Simulation summary

[HSE06] hexagonal ScTi2B6 (P6/mmm): lowest optical phonon at the zone centre (negative if imaginary) = 283.5 cm⁻¹
[PET-OMat-S (machine-learned potential)] Ga2TeS (P4/mmm): lowest optical phonon at the zone centre (negative if imaginary) = -127.9 cm⁻¹
[PET-OMat-S (machine-learned potential)] Ca3CoO (Pm-3m): lowest optical phonon at the zone centre (negative if imaginary) = 100.5 cm⁻¹
[r2SCAN+D3(BJ)] rhombohedral COTe (R3m), uniaxial strain ∥ [11-20]: +2%, transverse dimensions constant (remark: doubtful: the differences between the cells may be largely numerical noise or rounding): lowest optical phonon at the zone centre (negative if imaginary) = 73.46 cm⁻¹
[r2SCAN+D3(BJ)] monoclinic C8H6S2 (P21/c), strained +2.4% in shear between [001] and [010]: lowest optical phonon at the zone centre (negative if imaginary) = 35.78 cm⁻¹
[PBEsol] hexagonal MgMoN2 (P63/mmc), (0001)-plane biaxial strain: +3%, cell clamped out of plane: lowest optical phonon at the zone centre (negative if imaginary) = 110.6 cm⁻¹, mean electronic relative permittivity = 12.35, long-wavelength refractive index (mean over directions) = 3.515
[PET-OMAD-S (machine-learned potential)] tetragonal Sn2Pb2SeTe3 (I4/mmm): lowest optical phonon at the zone centre (negative if imaginary) = -75.52 cm⁻¹
[r²SCAN] cubic NbMn4Co (F-43m) (remark: doubtful): lowest optical phonon at the zone centre (negative if imaginary) = 106.8 cm⁻¹
[PET-OMat-S (machine-learned potential)] trigonal RbNaPb2P2 (P3m1): lowest optical phonon at the zone centre (negative if imaginary) = 23.76 cm⁻¹
[r²SCAN] UNi5 (F-43m), +3% biaxial strain in the (001) plane, other dimensions held: lowest optical phonon at the zone centre (negative if imaginary) = 86.07 cm⁻¹
[PBEsol] tetragonal CuGa2AsS2 (I-4m2): lowest optical phonon at the zone centre (negative if imaginary) = 67.08 cm⁻¹
[PET-OMAD-S (machine-learned potential)] trigonal Hf6PdSn (P3): lowest optical phonon at the zone centre (negative if imaginary) = 44.93 cm⁻¹
[HSE06] tetragonal YTiNbIr2 (I-4m2): lowest optical phonon at the zone centre (negative if imaginary) = 106.0 cm⁻¹
[PET-OMat-S (machine-learned potential)] tetragonal LiTiPt6 (P4/mmm): lowest optical phonon at the zone centre (negative if imaginary) = 82.56 cm⁻¹
[PBEsol] orthorhombic Mg5STe4 (Imm2): lowest optical phonon at the zone centre (negative if imaginary) = 37.74 cm⁻¹
[MACE-MPA-0 (machine-learned potential)] rhombohedral Mg3Y2O6 (R3m): lowest optical phonon at the zone centre (negative if imaginary) = 63.90 cm⁻¹
[EAM (force field)] Cu3Ta13 (Amm2): lowest optical phonon at the zone centre (negative if imaginary) = 60.42 cm⁻¹
[PBEsol] orthorhombic Co3Zn2B2 (Cmmm): lowest optical phonon at the zone centre (negative if imaginary) = 109.0 cm⁻¹
[PET-OMat-S (machine-learned potential)] trigonal In3Al3N4As2 (P3m1): lowest optical phonon at the zone centre (negative if imaginary) = 21.76 cm⁻¹
[r²SCAN] Sc2FeTl4Sn2 (I4/mmm) (remark: doubtful): lowest optical phonon at the zone centre (negative if imaginary) = 19.58 cm⁻¹
[PET-OMAD-S+D3(BJ) (machine-learned potential)] monoclinic benzene (C6H6): lowest optical phonon at the zone centre (negative if imaginary) = 49.27 cm⁻¹
[PBEsol] monoclinic Al5Ga3Sb4As4 (Cm): lowest optical phonon at the zone centre (negative if imaginary) = 38.33 cm⁻¹
[SevenNet-l3i5 (machine-learned potential)] Pd2CuSn (P4/mmm), at 2 GPa: lowest optical phonon at the zone centre (negative if imaginary) = 77.93 cm⁻¹
[SevenNet-l3i5 (machine-learned potential)] tetragonal CaAg6Sn2 (P4/mmm) (remark: doubtful: it relaxed to a cell whose proportions differ from the given one's by over 8%): lowest optical phonon at the zone centre (negative if imaginary) = 46.85 cm⁻¹